Computed values

compound, symmetry, method, crystal density [g/cm3], energy relative to competing phases [meV/atom], E_coh per atom [eV/atom], N(E_F) [per eV per atom], experiment
Mn3BiSb2, P63/mmc, DFT-r2SCAN, 7.58, 4, 3.01, 0.41, -
ScTe, Cmcm, DFT-PBE, 4.70, 66, 4.38, 0.87, "ScTe (hexagonal, P63/mmc): density 5.65 g/cm³ (298 K)"